Computed values

a free-standing Hf0.5Zr0.5O2 slab (parent phase: monoclinic P21/c, orientation: (001), cation layers: 6) (Hf and Zr planes in alternation, 2×1 cell, bare slab, 2 Ga substituted for Hf and 1 O vacancy per 53 Å² cell, dopants at mid-thickness) was studied in r2SCAN+rVV10 (remark: not checked against measurements; the doped film is only metastable), where its solution energy (taking up β-Ga2O3 and giving off monoclinic HfO2) equals 0.844 eV per Ga.